Calculations on Nb2RhSi2 (P4/mbm) with HSE06 yield a calculated band gap of 0.0 eV.

Calculations on Te2As2Se (C2/m) with B1WC yield a calculated band gap of 0.9 eV. As measured, Te2As2Se (amorphous) has an optical gap of 0.83 eV (298 K, photon energy where absorption coefficient is about 8 cm-1, optical transmission).

With r2SCANh, we obtain for Sr4SbCl5 (Immm) (on the lattice of Ba4SbCl5) a calculated band gap of 2.4 eV.

Calculations on Bi3Sb2S (P-3m1) with LDA yield a calculated band gap of 0.0 eV.

With HSE06, we obtain for Zr4Zn3AgIn4 (Imm2) a calculated band gap of 0.0 eV.

Calculations on SnAgGe (F-43m) with HSE12s yield a calculated band gap of 0.0 eV.

Calculations on CaLuS2 (P4/mmm) with HSEsol yield a calculated band gap of 0.0 eV.

With r2SCAN+D3(BJ)-ATM, we obtain for Cs2Na3LiF6 (C2) a calculated band gap of 7.0 eV.